Pd(111)/Al-terminated V2AlC(0001) (211 MAX structure) interface by r2SCAN+rVV10 -> equilibrium interfacial distance d_0 2.01 Å
Fe(110)/Bi2O3(010) (bismite structure) interface by r2SCAN+rVV10 -> equilibrium interfacial distance d_0 1.29 Å
Pt(001) on Ga2O3(11−20) (corundum structure) by r2SCAN+rVV10 -> equilibrium interfacial distance d_0 1.71 Å
In(101) on ZrSiO4(101) (zircon structure) by r2SCAN+rVV10 -> equilibrium interfacial distance d_0 2.45 Å